DFT results

compound & system & method & remark & result \\
\hline
formation of CH3* and SiH* from SiHCH3* on CoSi(100) & - & non-spin-polarized r2SCAN+rVV10//rev-vdW-DF2 in VASP & the same calculation in rev-vdW-DF2 missed its lab check; these minima needn't be the lowest & forward barrier from the local minimum just before the transition state 0.556 eV; reverse barrier from the local minimum just after the transition state 0.117 eV \\
CH3CHNCH3/Ru(10-11) adsorption system & - & r2SCAN+rVV10//rev-vdW-DF2 & the same calculation in rev-vdW-DF2 missed its lab check & adsorption energy (negative if bound) -2.59 eV; formation energy (against CH4(g), NH3(g) and H2(g)) 1.31 eV \\
tin adatom on titanium (0001) & adsorbed without reacting with the surface & r2SCAN+rVV10 & this method missed its lab check; the slab's magnetism may be an artefact & binding energy against the free atom (positive if bound) 4.32 eV \\
a-InGaZnO4 (low density, 5.24 g/cc) & Zn atom (neighbours O at 1.94, 2.06 and 2.17 Å; H at 1.61 Å; nearest metal Zn at 2.89 Å; 1.61 Å from the defect) at an O vacancy holding two H (charge 0; as two H on metals; the missing O was bonded to 2 Ga and 2 Zn; nearest metals Ga at 1.8 Å, Zn at 2.1 Å, Ga at 2.7 Å, Zn at 2.7 Å and Zn at 3.6 Å) & r2SCAN & not checked against measurements; a learned potential made the glass; includes a lasting rearrangement of the glass; with the core hole its sign may differ & initial-state Zn 1s binding-energy shift (relative to its element's mean in the defect-free film) 0.05 eV; initial-state Zn 1s binding-energy shift (relative to the same atom without the defect) 0.02 eV \\
the gas-phase reaction Ru2Cl4(CO)6 → 2 RuCl2(CO)3 & - & CCSD(T)//PBE0-D3(BJ) & not checked against measurements & dissociation enthalpy at 298 K 225.8 kJ/mol \\
dissociative attachment process e + SiH2(CO) → H⁻ + SiH(CO) in the gas phase & - & B2GP-PLYP-D3(BJ)//ωB97X-D3(BJ) & not checked against measurements & thermochemical threshold energy at 0 K 2.40 eV \\
GeBr4 (solid) & molecular crystal, space group Pa-3, 8 formula units per primitive cell & r2SCAN-D4//rev-vdW-DF2 & the same calculation in rev-vdW-DF2 missed its lab check on differences between like compounds & static sublimation energy (no vibrations) 54.6 kJ/mol; sublimation enthalpy at 298 K 49.7 kJ/mol; D4 dispersion part of the static sublimation energy 35.6 kJ/mol \\
gas-phase reaction LuMe3 → LuMe2 + Me & - & a collision-limit estimate on r2SCAN-D4//PBE0-D3(BJ) & not checked against measurements & log10 of an upper bound on the high-pressure rate constant in s⁻¹ (200 °C) -10.9; log10 of an upper bound on the high-pressure rate constant in s⁻¹ (300 °C) -5.9; log10 of an upper bound on the high-pressure rate constant in s⁻¹ (400 °C) -2.4 \\